AlGaSSe₂ (space group No. 78) / HSE06 / energy relative to the Pmm2 order 1.499 meV/atom
In₂GaBP₄ (space group No. 38) / r²SCAN / energy relative to the Pmm2 order -21.93 meV/atom
SiSSe (space group Pm) / RPA@r²SCAN / energy relative to the Pmm2 order -5.968 meV/atom
Mo₃VS₈ (space group No. 194) / HSE12s (remark: doubtful: it includes the strain energy of another functional's geometry) / energy relative to the Pmm2 order 7.604 meV/atom
In₄N₂PAs (space group No. 39) / r²SCAN / energy relative to the Pmm2 order -75.25 meV/atom
PbSnTe2 (space group Pmmm) / LDA (remark: doubtful: it includes the strain energy of another functional's geometry) / energy relative to the Pmm2 order -1.836 meV/atom
In₄P₂BiSb (space group No. 6), Pm site ordering, fraction of unlike pairs = 50% / PET-MAD-S 1.6 (machine-learned potential) / energy relative to the Pmm2 order 0.496 meV/atom
BeZnSeTe (space group Ima2) / HISS (remark: doubtful: it includes the strain energy of another functional's geometry) / energy relative to the Pmm2 order 2.756 meV/atom
AlGaS2Te (space group P43) / LDA (remark: doubtful: it includes the strain energy of another functional's geometry) / energy relative to the Pmm2 order 0.163 meV/atom
In₄AsSb₃ (space group No. 42) / HSE06 (remark: doubtful: it includes the strain energy of another functional's geometry) / energy relative to the Pmm2 order -2.686 meV/atom
CdHgSSe (space group No. 119) / PBEsol / energy relative to the Pmm2 order -1.028 meV/atom
Zn₆SSe₂Te₃ (space group No. 38) / HSE06 / energy relative to the Pmm2 order 0.513 meV/atom
Ta₅VRhNi (space group No. 1), P1 site ordering, fraction of unlike pairs = 50% / PET-OMat-S (machine-learned potential) / energy relative to the Pmm2 order -4.617 meV/atom